Zr5Pb3 (space group P63/mcm), Sn substituting for Pb, 1 in 12 by LDA → DOS within ~0.4 eV of E_F 0.732 states/eV per atom
Ru8GeSi7 (space group P4/mmm) by optB88-vdW → DOS within ~0.4 eV of E_F 0.178 states/eV per atom
L10 VIr (space group P4/mmm), Ga-for-Ir substitution (Ga_Ir), 25% Ga substitution by HSE06 → DOS within ~0.4 eV of E_F 0.659 states/eV per atom
Sc5S6 (space group C2/m), Y-for-Sc substitution (Y_Sc) (site 3 of 3), site fraction 1/15 by r²SCAN+rVV10 → DOS within ~0.4 eV of E_F 0.384 states/eV per atom
Ni5Ga2Si (space group I4/mmm), neutral missing Si atom (v_Si), 32 atoms/cell by BEEF-vdW (remark: doubtful: the average over energy may be far from the value at the Fermi level itself, and can even change the other way) → DOS within ~0.4 eV of E_F 0.783 states/eV per atom
HfTiCrIr (space group I4/mmm) by AM05 → DOS within ~0.4 eV of E_F 0.805 states/eV per atom, spin polarization around the Fermi energy -5.61 %, maximum local spin moment 0.230 μ_B
Ir6Rh6TiAl3 (space group Fmm2) by LDA → DOS within ~0.4 eV of E_F 0.905 states/eV per atom
RhCo3N (space group Pm-3m) by PBEsol → DOS within ~0.4 eV of E_F 1.230 states/eV per atom, spin polarization around the Fermi energy -47.56 %, maximum local spin moment 1.552 μ_B
Ir (space group I4/mmm), As at a substitutional site (As_Ir), site fraction 1/36 by r²SCAN → DOS within ~0.4 eV of E_F 0.916 states/eV per atom
B6N3P2As (space group P3m1), neutral missing N atom (v_N) (site 3 of 3), 48 atoms/cell by HSE06 → DOS within ~0.4 eV of E_F 0.067 states/eV per atom
TaWS2Te2 (space group P3m1) by rVV10 (remark: doubtful: the average over energy may be far from the value at the Fermi level itself, and can even change the other way) → DOS within ~0.4 eV of E_F 0.515 states/eV per atom
Sr2PdZn3Ga4 (space group C222), In-for-Zn substitution (In_Zn) (5-fold site), site fraction 1/9 by HSE03 → DOS within ~0.4 eV of E_F 0.371 states/eV per atom